crystal; case; theory; remark; transition level above valence band of 4H-SiC (+1/-1) [eV]; transition level below conduction band of 4H-SiC (+1/-1) [eV]; transition level above valence band of amorphous SiO2 (+1/-1) [eV]; transition level below conduction band of amorphous SiO2 (+1/-1) [eV]
near-interfacial H_i defect in the SiO2-on-4H-SiC(11-20) structure; on the a-SiO2 side, 2.2 Å from interface 1, bonds to O: 1 at charge +1, 1 at charge -1; HSE06 hybrid DFT; "one site in one model; includes a wider rearrangement of the stack; the defect moves or rebonds away from this site; the H stays a proton, with its electrons on the stack's own atoms; its depth differs with its charge; this method missed its lab check"; 2.92; 0.22; 5.28; 2.20